Calculated properties

RPBE ΔSCF on r²SCAN+rVV10 geometries gives an S atom (bonded to 3 Ru of the surface) of reacted COS (split into CO (on Ru) and S (on Ru)) on bare Ru(0001) (coverage 0.99 per nm²) (remark: not checked against measurements; other products may be lower) a S 2p3/2 CLS vs. C-bonded S in gas-phase COS (WF of the adsorbate-free surface added) of -4.12 eV.